Computed values

crystal  space group  functional  result
Ag6CuF8  C2/m  r²SCAN  local magnetic moment on Cu 0.74 Bohr magnetons
Mn4CoNi3Ge4  Pm  r²SCAN  elastic stiffness constant C46 2.4 GPa
Cs5Fe3O6  P2_12_12_1  r²SCAN+U  cell volume per atom 23 Å3/atom
Y2Be2FeSi2O10  P2_1/c  r²SCAN+U  elastic stiffness constant C11 289 GPa; elastic stiffness constant C12 88.2 GPa; elastic stiffness constant C13 94.2 GPa; elastic stiffness constant C22 253 GPa; elastic stiffness constant C23 102 GPa; elastic stiffness constant C33 325 GPa
TlCeP2Se6  P2_1/c  r²SCAN+rVV10  separation of the two highest valence bands in the VBM spin channel 0.00 eV; splitting between the highest spin-up and highest spin-down valence states 0.41 eV
CaMg6Al  Amm2  r²SCAN  resistivity–mean free path product along the worst axis 15.0 ×10⁻¹⁶ Ω m²
YFe6Ge6  Cmcm  r²SCAN  formation energy from the elements -0.2 eV atom⁻¹
LaYIn2  P4/mmm  r²SCAN  cell volume per atom 29 Å3/atom
Rb2SrSn2Te4  C2/m  r²SCAN+rVV10  magnitude of the Sr quadrupole coupling constant 9.70 MHz; highest Sr NQR frequency 1.53 MHz; zz component of the Sn electric-field-gradient tensor in its principal axis system -8.57 ×10²¹ V/m²; quadrupole asymmetry parameter for tin 0.26
Co4Al5Si  C2/m  r²SCAN  elastic stiffness constant C46 -11.8 GPa
Ag(PF6)2  P-1  HSE06  computed energy gap 2.9 eV
ZrTe2S6  C2/m  r²SCAN+rVV10  per-atom electron population of the occupied Zr(4d) states 2.6; per-atom electron population of the occupied Te(5s) states 2.0; barycentre of the filled part of the Te 5s band referenced to the valence band edge E_v -11.32 eV; per-atom electron population of the occupied Te(5p) states 3.0; per-atom electron population of the occupied S(3p) states 4.5; barycentre of the filled part of the S 3p band referenced to the valence band edge E_v -2.69 eV